Calculations on ordered Rb0.5Li0.5Se in P63/mmc with PBE+D3(BJ) (remark: doubtful: it includes the strain energy of another functional's geometry) yield a ΔH_f of -0.72 eV per atom.